Computed values

When the band of the Si-O stretch of OH bonded to Si (mixed with the bend of OH bonded to Si; motion of the slab's own bonds; 2 modes per cell) at the reacting site after the step O-Mo(NMe2)3* → O-MoH(NMe2)2* + MeN=CH2 (earlier: Mo(NMe2)4 binds at O-H and loses NMe2 as HNMe2) on α-cristobalite SiO$_2$(101) surface with 4.9 single silanol groups per nm² (computational cell 1.6 nm² in area) is calculated with r2SCAN+rVV10 (remark: the product may have lower forms), the average length of the stretching bonds is 1.622 Å, the Cartesian harmonic force constant k coupling the two atoms along their bond is 26.8 eV/Å² and the weight of the assigned motion in the band is 60 %.